First-principles data

crystal  space group  case  method  remark  result
monoclinic HfO2(001) sandwiched between Ti3AlC(001) electrodes  -  Ti atom (bonded to 1 C at 2.23 Å, 1 N at 2.23 Å, 3 Al at 2.68 to 2.94 Å and 1 Hf at 3.20 Å; bonded to the added N; in the electrode's outer plane) at N on O's site (1.7 Å into the monoclinic HfO2(001) from the electrode's outer plane) in a stack  DFT (r2SCAN)  one small model of the interface; atoms move off their sites; the stack's own moments are left out  ground-state QTAIM charge of Ti 1.07 e
cubic diamond (C)  -  nearest-neighbor Sn_C–V_C pair, total magnetization (μB): 1 for q = +1, 2 for q = 0  DFT (r2SCAN)  this method missed its lab check  ε(+/0) − Ev 0.44 eV; Ec − ε(+/0) 3.91 eV
loss of neutral AlH2 from AlH2(NiPr2)⁺ in the gas phase, leaving rearranged NiPr2⁺  -  -  ωB97M-V//ωB97X-D3(BJ)  not checked against measurements  E_diss at 0 K 1.06 eV
cubic Y2O3  #206  V_Y-mediated Ca_Y diffusion, path: the lowest for long-range travel, charge -4  DFT (r2SCAN)  the pair may not be bound; a rival form or path lies close; not checked against measurements  ΔP_min, lowest principal value of the transition-state elastic dipole tensor less the orientational average of the ground-state one (P > 0 for expansion) -8.7 eV; intermediate principal component of the activation elastic dipole, saddle point minus orientation-averaged ground state (positive if it expands the crystal) -0.3 eV; ΔP_max, largest principal elastic dipole of the transition state after subtracting the orientation-averaged ground-state dipole (positive for dilatation of the crystal) 5.2 eV
2H-WSe2  P63/mmc  N on Se's site next to Re on W's site, 2H polytype, at the measured lattice, charge 0, atom: Re with 1 N at 2.03 Å and 5 Se at 2.51 to 2.53 Å, part of the defect  DFT (r2SCAN)  -  Re Bader charge q (ground state) 0.83 e
MgF2(s)  P42/mnm  etch reaction MgF2(s) + CH3SH(g) → MgF(SCH3)(g) + HF(g)  ωB97M-V//r²SCAN+rVV10  only r2SCAN+rVV10 has a lab check's verdict  overall reaction energy per atom removed 4.87 eV
α-cristobalite SiO2(101) with 4.9 single silanols per nm²  -  Ta atom (in C6H18N3Ta; bonded to 3 N, and to O of the surface) of the adsorbed product of the step O-Ta(NMe2)4* + H → O-Ta(NMe2)3* + HNMe2 (earlier: Ta(NMe2)5 binds at O-H and loses NMe2 as HNMe2), coverage 0.61 per nm²  r²SCAN on r²SCAN+rVV10 geometries  the product may have lower forms  ground-state QTAIM charge of Ta 2.23 e; Bader charge of Ta with the core hole (hole charge included) 2.12 e; Ta local magnetic moment (spin part, ground state) 0.67 μ_B; local spin magnetic moment on Ta in the core-hole state 0.81 μ_B; number of electrons gained by the adsorbate on core-hole formation from Bader analysis, which overestimates the charge transfer 0.22
ZnGaInO4  #10  Rh_Ga center, Ga and Zn arranged in rows, 0 charge state, total spin 1, symmetry close to Cs  r²SCAN on HSE06 geometries  -  integrated spin density summed over all Ga sites 0.02 electrons; integrated spin density summed over all In sites 0.00 electrons; integrated spin density summed over all O sites 0.52 electrons; integrated spin density summed over all Rh sites 1.43 electrons; integrated spin density summed over all Zn sites 0.04 electrons
SiO2/Si(111) stack  -  Si atom (bonded to 4 Si at 2.33 to 2.37 Å; 3.3 Å from the defect's centre; 7.0 Å into the Si from the interface) at interstitial H (charge +1; 9.0 Å into the Si from the interface) in a stack  r²SCAN ΔSCF on HSE06 geometries  atoms' shifts narrowly missed their lab check; one small model of the interface; the frozen core made Si's shifts 12% too large in test molecules  Si 2p chemical shift relative to the same atom in the absence of the defect 0.46 eV
Rh at the (10-12)[1-210] symmetric tilt grain boundary of hcp Ru  -  solute on the Ru site 2.9 Å away from the interface plane, boundary area of 0.69 nm² per solute atom  DFT (r2SCAN)  this method missed its lab check  solute binding energy relative to a substitutional site in bulk Ru, negative if bound 0.02 eV
AlN  -  nearest-neighbor C_N–C_N pair, charge +1, spin 1/2, about Cs symmetry, nucleus: Al with 3 N at 1.89 Å and 2 C at 1.94 to 2.30 Å, 1.94 Å from the atom with the most spin  PBEsol on HSE06 geometries  this charge is never the stable one; the isotropic part lacks core polarization  isotropic ²⁷Al HFCC -7.94 MHz; ²⁷Al dipolar hyperfine coupling b (A∥ = a_iso + 2b) -0.60 MHz
(V_N + O) near the interface of polar-oriented GaN with overlying Si3N4  -  distance from interface 2 6.0 Å, within GaN, (000-1) N-face in contact with Si3N4  HISS  one site in one model; not checked against measurements  passivation reaction energy Er (products minus reactants) using O2 molecules as the reference, with the Fermi level halfway between the GaN band edges -5.60 eV; passivation reaction energy (negative if exothermic) from H2O, releasing H2 (Fermi level at mid-gap of GaN) -2.84 eV
F2 adsorbed on Si(111)-(1×1)-Cl with monolayer Cl termination of the top Si atoms  -  coverage 0.87 per nm², reacted: split into 2 × F (on Si), 1 F-F bond opened  r²SCAN+rVV10  not checked against measurements; other products may be lower  reactive chemisorption energy, gas-phase reference (negative = exothermic) -6.22 eV
SiH2Cl2* dissociating to SiH2Cl* + Cl* on Co/Si-terminated CoSi(100) at 2.6 acac/nm²  -  1.56 nm² cell, acac: acetylacetonate  r²SCAN+rVV10//rev-vdW-DF2  not checked against measurements; it may split as it lands; the slab's lower magnetic state isn't used  reaction energy for separately adsorbed reactants and products -0.66 eV
pristine α-Al2O3(0001)  -  surface Al atom (bonded to 3 O, and to F of the adsorbate; 0.3 Å above the adsorbate-free surface's top heavy atom; one of 3 alike) beside the adsorbed product of the step WF5* → WF4* + F* (earlier: WF6 dissociates at its bond to F), coverage 0.73 × 10¹⁴ cm⁻²  PBEsol ΔSCF on r²SCAN+rVV10 geometries  its lab check passed, but had no case like this; its calibration, in a metal, may not carry over; the product may have lower forms  EB(Al 2p3/2) (adsorbate-free surface E_vac = 0, calibrated to one experimental line) 79.26 eV
GaN  -  nearest-neighbor B_Ga–Ca_Ga pair, charge 0, spin 1/2, about Cs symmetry, nucleus: Ca with 4 N at 2.22 to 2.29 Å, part of the defect, 3.14 Å from the atom with the most spin  r²SCAN on HSE06 geometries  the isotropic part lacks core polarization  ⁴³Ca Fermi contact coupling -0.12 MHz; anisotropic ⁴³Ca hyperfine constant b (A∥ = a + 2b) -0.22 MHz